First-principles data

| compound | system | theory | remark | electronic energy change of the reaction, ΔE [eV] | free energy change of the reaction at 200 °C, 1 bar of each gas [eV] | free energy change of the reaction at 300 °C, 1 bar of each gas [eV] | free energy change of the reaction at 400 °C, 1 bar of each gas [eV] |
|---|---|---|---|---|---|---|---|
| reaction 2 Co(acac)2(g) + 1/2 Si2Cl6(g) + 31/2 H2(g) → Co2Si(s) + 10 C2H4(g) + 3 HCl(g) + 8 H2O(g) | acac: acetylacetonate | optB88-vdW//rev-vdW-DF2 | this method missed its lab check, putting depositions too far uphill | 2.39 | -0.12 | -0.99 | -1.79 |